First-principles data

- (11-20)-oriented ZrKTe2 surface (space group R3m), 4.1 Å slab: optB88-vdW (remark: doubtful: the cell's symmetry or starting geometry may have kept it from a lower structure) work function 3.35 eV
- (010)-oriented CoRu2Sc3 surface (space group Cmmm), 6.6 Å slab: hybrid DFT (HSE06) theoretical band gap 0.00 eV